Simulation summary

formula  space group  system  theory  E_vac − E_VBM [eV]
F6Sr2Zn(010) surface  Cmce  F-terminated, with Zn beneath, from the bulk band edges  HSE  8.3